Calculated properties

compound  method  remark  ΔE_ads at the bottom of the step, from the free atom (negative for exothermic adsorption) [eV]
Co/Mg(0001) (single adatom, B step, triangular microfacet)  PBEsol  the same calculation in r2SCAN+rVV10 missed its lab check on metal adatoms; the adatom is metastable, as it's lower once it enters or rearranges the surface  -3.870